We ran DD-r2SCAN on Al-site Sn in α-Al₂O₃ (R3̄c) (overall spin moment 0 μB when the defect charge is +1, 1 μB when it is 0) (remark: one charge is never the lowest (negative U)) and found that its configuration coordinate displacement ΔQ for the +1/0 transition is 2.54 amu^½ Å and its maximum ionic displacement between the +1 and 0 charge states is 0.20 Å. We ran BEEF-vdW on rev-vdW-DF2 geometries on an ordered monolayer of the thiol C2H6S (R-SH → RS* + ½ H2, R = ethyl) on bare Rh(111) surface (molecular coverage 4.02 nm⁻², 1 per periodic cell) (remark: this kind of calculation missed its lab check; such changes were mostly too negative) and found that its work-function modification Δϕ due to the coating is -1.41 eV. We ran r2SCAN on HSE06 geometries on the N vacancy paired with Al-site Zr in 2H-AlN (Q = +1, S = 1/2, point group ~Cs) and found that its total aluminum spin population is 0.33 electrons, its total nitrogen spin population is 0.22 electrons and its total zirconium spin population is 0.45 electrons. When a Cl atom (bonded to As of the surface) of reacted Cl2 (split into Cl (on In) and Cl (on As)) on bare In₀.₅Ga₀.₅As (110) substrate (adsorption density 0.69 nm⁻²) is calculated with PBEsol ΔSCF on r2SCAN+rVV10 geometries (remark: its lab check passed, but had no case like this; the alloy is an ordered stand-in; other products may be lower), the Cl 2p3/2 BE (vs. E_vac of the adsorbate-free surface, one-point calibration to experiment) is 203.47 eV. We ran r2SCAN+rVV10 on rescaled rev-vdW-DF2 geometries on I in place of one Si atom 3.4 Å below the Si/Ti-terminated TiSi(210) surface (axes b < c < a) (remark: the same calculation in rev-vdW-DF2 missed its lab check on pure metals) and found that its substitutional formation energy E_f (μ_I from gaseous HI minus 1/2 H₂, μ_Si from bulk solid Si) is 4.12 eV and its ΔE_seg (this site minus the equivalent site at 5.0 Å depth) is 0.04 eV. We ran HSE on the O vacancy in Ti₃AlC(001)/m-HfO₂(001)/Ti₃AlC(001) (in the m-HfO₂ dielectric, 4.3 Å from the terminating plane of the electrode at interface 2, first shell of 4 Hf, density per area 7.5×10¹³ cm⁻²) (remark: one site in one model; includes a false magnetism of the electrode; unstable Bader basins) and found that its number of electrons the electrode gains from the defect, from Bader analysis is -0.03. When O vacancy with added N near the amorphous SiO₂/amorphous InGaZnO₄ interface (1.3 Å into the a-InGaZnO₄ from interface 1) is calculated with TASK (remark: one site in one model; the glass itself may hold the carrier; the passivant doesn't stay bonded at the defect; includes a wider rearrangement of the stack; an unsure charge correction; the same calculation in HSE06 missed its lab check), the (+5/0) charge transition level above the VBM of amorphous InGaZnO₄ is 0.91 eV and the (+4/0) charge transition level above the VBM of amorphous InGaZnO₄ is 0.93 eV. We ran HSE06 on r2SCAN geometries on an O atom (bonded to 2 In and 1 Ga; 2.89 Å from the defect) at an O vacancy with one H 3.8 Å away (charge -1; as H on metal; the missing O was bonded to 1 Ga and 2 Zn; the metals nearest to the vacant site are In at 1.6 Å, In at 1.8 Å, Zn at 1.9 Å, Zn at 3.5 Å and In at 3.6 Å) in In-Ga-Zn oxide (amorphous, 5:1:3 metal atomic ratio) (remark: such values missed their lab check; a learned potential made the glass; it may ionize in a larger cell; metals trap two of the electrons, and in HSE06 such forms are almost never as stable as charge +1) and found that its C_Q(¹⁷O) is -3.50 MHz. We ran r²SCAN on Ag on C's site in HfC (Fm-3m) (rich limits set by the pure elements or spontaneous vacancies, ignoring other compounds) (remark: not checked against measurements) and found that its dissolution energy of Ag from bulk Ag (Hf-rich) is 3.85 eV and its dissolution energy of Ag from bulk Ag (C-rich) is 5.29 eV. When an O atom (bonded to C and Si, and to Ti of the surface; O-C 1.42 Å, O-Si 1.78 Å, O-surface Ti 2.10 Å; one of 2 alike) of intact adsorbed Si(OEt)4 on bare TiN (100) substrate (adsorption density 0.86 nm⁻²) is calculated with r2SCAN on r2SCAN+rVV10 geometries (remark: the hole is probably overscreened in this small cell), the Bader charge of O with the core hole (hole charge included) is -0.81 e and the core-hole-induced increase in the adsorbate's Bader electron count (overestimates CT) is 0.43. We ran HSE on a vacancy of Y in cubic Y2O3 (Ia-3) (on the Y site with 6 O neighbours at a mean 2.28 Å, net spin 0 μB at charge -1 and 1 μB at charge -2, in a metastable form at charge -2) (remark: one charge is never the lowest (negative U); a lower electronic state was found; from an extrapolated curve; such values missed their lab check) and found that its reorganisation energy λ for q = -2, starting at the q = -1 equilibrium geometry is 4.49 eV. We ran HSE on a near-interface V_O plus F for Al₂O₃ on Ga-terminated GaAs(001) (0.1 Å into the amorphous Al2O3 from interface 1, the upper cation-terminated (001) face of GaAs against Al2O3) (remark: one site in one model; includes a wider rearrangement of the stack; a lower structure may be missing; not checked against measurements) and found that its reaction energy ΔE of passivation by atom exchange with F₂ molecules, for a Fermi level in the middle of the GaAs band gap (ΔE < 0 if exothermic) is -3.53 eV and its ΔE_pass for HF → 1/2 H₂ passivation (exothermic < 0), EF at midgap of GaAs is -0.62 eV. We ran HSE on Ru on Zn's site in MgZnO2 (Pmc21) (an ordered alloy) and found that its max. stable charge state q is 3 e and its minimum stable charge state is 0.00 e. When the 12 Zn atoms in amorphous Ga-Zn oxide (Ga:Zn = 5:1) (defect-free, quenched sample 5) is calculated with r²SCAN (remark: such values missed their lab check; a learned potential made the glass), the avg. ⁶⁷Zn QCC magnitude (C_Q, all sites) is 17.8 MHz and the site-averaged magnitude of the ⁶⁷Zn NMR quadrupolar coupling C_Q (10 sites with 4 O in the first coordination shell) is 18.0 MHz. We ran GGA-PBEsol on the band of the O-H stretch of hydrogen-bonded OH bonded to Si (the lower in wavenumber of 2 such; 2 modes per cell) at the reacting site after the step O-H* + Si(nPr)(OMe)3 → O-Si(OMe)3* + C3H8 on amorphous SiO2 with 4.1 OH per nm² (1.5 nm² cell) (remark: one small patch, and a learned potential made the glass; the product may have lower forms) and found that its mean length of the bonds involved in the stretch is 1.005 Å. When an O atom (bonded to 2 O) of intact adsorbed O3 on bare GaN (101̄0) substrate (adsorption density 1.01 nm⁻²) is calculated with PBEsol ΔSCF on r2SCAN+rVV10 geometries (remark: not checked against measurements; at best metastable, as a reacted form is lower; less sure, as electrons probably drifted into a level that the hole pulls down), the O 1s core-level shift relative to O bonded to 2 O in gas-phase O₃ is -8.84 eV. When an In atom (bonded to 6 O; 2.99 Å from the defect) at interstitial H (charge -1; as a hydroxyl; nearest metals In at 2.5 Å, In at 2.5 Å, Zn at 2.5 Å, In at 2.8 Å and In at 3.0 Å) in In-Ga-Zn oxide (amorphous, 4:1:1 metal atomic ratio) is calculated with r²SCAN (remark: such values missed their lab check, which had only other elements; a learned potential made the glass; metals trap two of the electrons, and in HSE06 such forms are almost never as stable as charge +1; includes a lasting rearrangement of the glass; the sign means little, as η is near 1), the ¹¹⁵In nuclear quadrupole coupling constant (C_Q) is -111 MHz and the EFG asymmetry parameter η is 0.92. We ran ωB97M-V//ωB97X-D3(BJ) on gaseous Mn(SiH3)(CO)4⁻ (anion of: tetracarbonyl(silyl)manganese) and found that its multiplicity of the electronic ground state is 2. We ran PBE0-D3(BJ)//ωB97X-D3(BJ) on the gas-phase dissociative electron attachment e⁻ + Si(OMe)3(dmp) → Si(OMe)2(dmp)⁻ (rearranged) + OCH3 (dmp: 3-dimethylaminopropyl) (remark: not checked against measurements) and found that its thermodynamic energy threshold E_thr at 0 K is 3.84 eV. When the reaction Ru(C2H5)Cp(CO)2* → Ru(C2H4)Cp(CO)2* + H* on Ru(10-15) precovered with 8.9 O per nm² (simulation cell of 1.69 nm² in the surface plane) is calculated with RPBE//rev-vdW-DF2 (remark: the layer rearranges into a higher form than its reference, and a lower one may exist; the layer has a lower arrangement that the search missed; the search may have missed a lower arrangement of the layer; further bonds break past the saddle), the intrinsic activation energy of the surface step, from the adsorbed reactant is 1.99 eV. When I on P's site in InAlP2 (P-4m2) (with the pure elements as reservoirs) is calculated with HSE (remark: not checked against measurements), the E_form (EF at midgap) is 1.80 eV, the thermodynamically stable charge state at EF = E_VBM + Eg/2 is 2 e, the E_f(q = +2, EF = E_VBM) is -0.46 eV and the E_f(q = 0, EF = E_VBM) is 3.16 eV. When IrCp(CO)2 adsorbed on Ir(111) precovered with 5.0 O per nm² (simulation cell of 1.61 nm² in the surface plane) is calculated with rev-vdW-DF2 (remark: this method missed its lab check on clean surfaces; an adsorbate's ring lies on the surface, and has nearly left its metal), the surface binding energy of the adsorbate, Eb (negative if bound) is -2.85 eV and the adsorption energy penalty vs. the clean surface (positive = weaker binding) is 0.70 eV. When a substitutional O atom paired with a substitutional As atom in C (Fd3̄m) (charge +1, Cs symmetry, atom: the defect's O, with 2 C and 1 As as neighbours) is calculated with r²SCAN, the largest eigenvalue of the on-site force-constant matrix (all other atoms held fixed) is 45.0 eV/Å², the self-force constant along the middle principal axis with the rest of the lattice frozen is 40.4 eV/Å² and the self-force constant along the softest principal axis with the rest of the lattice frozen is 14.2 eV/Å². When randomly placed Rh atoms on Mo sites in Mo (Im-3m) (3.0 per 100 lattice sites) is calculated with GGA-PBEsol, the root-mean-square displacement of atoms from their ideal lattice positions is 0.03 Å and the largest principal strain against the equal-volume perfect lattice in any cell, good to 2 points is 0.1 %. When the substitutional-interstitial Ti-O pair (Ti on the Co site) in Co (Fm3̄m) (108-site supercell, 3.96 Å separation, 1 shared host neighbour, O coordinated by 6 Co, antiparallel moments) is calculated with PBEsol on rescaled r2SCAN geometries (remark: not checked against measurements), the pair binding energy (positive when binding is favorable) is -0.017 eV. We ran HISS on a vacancy of N in BN (F-43m) (net spin 1 μB at charge 0 and 0 μB at charge -1) (remark: a lower electronic state was found; such values missed their lab check) and found that its reorganisation energy λ for q = 0, starting at the q = -1 equilibrium geometry is 1.90 eV, its Huang–Rhys factor for lattice relaxation after the charge-state change -1 → 0, evaluated in charge state 0 is 25, its effective phonon energy at charge 0, 0/-1 configuration coordinate is 74 meV, its reorganisation energy λ for q = -1, starting at the q = 0 equilibrium geometry is 1.48 eV, its Huang–Rhys factor for lattice relaxation after the charge-state change 0 → -1, evaluated in charge state -1 is 19 and its effective phonon energy at charge -1, 0/-1 configuration coordinate is 72 meV. We ran transition-state theory on RPBE on an isolated W adatom on Al(111) (remark: the same calculation in r2SCAN+rVV10 missed its lab check on barriers; functionals disagree on its spin; the prefactor is assumed, and may be tenfold off; only a scale, as the barrier is under 3 kT) and found that its atomic exchange rate per path, adatom with surface atom, at 100 °C is 4.7e+11 s⁻¹, its atomic exchange rate per path, adatom with surface atom, at 250 °C is 1.5e+12 s⁻¹ and its atomic exchange rate per path, adatom with surface atom, at 400 °C is 3e+12 s⁻¹. When the reaction Ta-N-H* + AlCl3 → Ta-N-AlCl2* + HCl (next cycle's ligand exchange; following N-H* + TaCl5 → N-TaCl4* + HCl and then N-TaCl4* + NH3 → N-TaCl3(NH2)* + HCl and then N-TaCl3(NH2)* + NH3 → N-TaCl2(NH2)2* + HCl and then N-TaCl2(NH2)2* + NH3 → N-TaCl(NH2)3* + HCl and then N-TaCl(NH2)3* + NH3 → N-Ta(NH2)4* + HCl; the grafted Ta is bonded to one NH of the surface) on (0001) surface of β-Si₃N₄ covered with NH₂ (6.0 nm⁻²) and NH (6.0 nm⁻²) (periodic cell with a 1.50 nm² cross section) is calculated with HSE06-D3(BJ)//r2SCAN+rVV10 with a ωB97M-V cluster correction (remark: r2SCAN+rVV10 missed its lab check on barriers; a higher saddle may lie on the way; a lower path may exist), the activation energy barrier relative to an intermediate state is 1.54 eV, the barrier height measured from the separated reactants is -1.42 eV and the activation barrier for the reverse reaction, starting from the adsorbed products is 1.17 eV. When the etch step *GaBr + HBr(g) → *GaBr-Br + H (on 1 P), where Br is shared with Ga (HBr splitting its H-Br bond; once the site has reacted with 1 HBr) on adsorbate-free GaP(110) (lateral cell area of 1.25 nm²) is calculated with r2SCAN+rVV10 (remark: the saddle covers only a later part of the step), the Bader charge of the reacting Ga at the TS is 1.16 e, the Bader charge of the reacting P at the TS is -0.08 e, the Bader charge of the reacting Br at the TS is -0.57 e and the Bader charge of the reacting H at the TS is -0.47 e. When orthorhombic antipolar ZrO₂ (space group No. 61, Pbca) containing gallium on 6.25% of its cation sites and charge-balancing oxygen vacancies on 1.56% of its O sites (coherent with the (111) plane of the polar phase at +1% biaxial strain, in its own most stable orientation, one SQS supercell (Zr₃₀Ga₂O₆₃)) is calculated with GGA-PBEsol (remark: not checked against measurements), the total energy difference with respect to the Pca2_1 ferroelectric film is 7.0 meV per formula unit. We ran r2SCAN+rVV10 on HBr at the mono-Cl-terminated Ge(111) surface, one Cl per topmost Ge (adsorbed without dissociation, 0.80/nm²) (remark: not checked against measurements) and found that its adsorption energy, negative when adsorption is favourable is -0.16 eV. When the transition state of the gas-phase protolysis Pt(CH3)3Cp + CH3SH → Pt(CH3S)(CH3)2Cp + CH4 (on the singlet potential energy surface) is calculated with ωB97X-D3(BJ), the bond-forming H···C distance is 1.47 Å and the Mayer bond order of the developing hydrogen–carbon bond is 0.34.